- reaction NiH(tmeda)Cl* → Ni(tmeda)Cl* + H* on Al/Ni-terminated NiAl(110), tmeda: tetramethylethylenediamine: rev-vdW-DF2 (remark: further bonds break past the saddle) length of the breaking Ni-H bond in the transition state 2.17 Å, magnitude of the imaginary vibrational wavenumber at the saddle point, slab kept rigid 503 1/cm, transition-state net Bader charge of the adsorbate -1.02 e, change in forward activation energy on including zero-point energy -0.09 eV